Computed values

Task: estimate the HSE06 result for Ca2ZrO4 (space group P2_1/c).
Answer: computed band gap 5.59 eV

Q: What does PBEsol give for UCoC2 (space group P4/nmm)?
A: The energy to lift an f electron into the empty bands, in the Hubbard-I limit is 2.9 eV.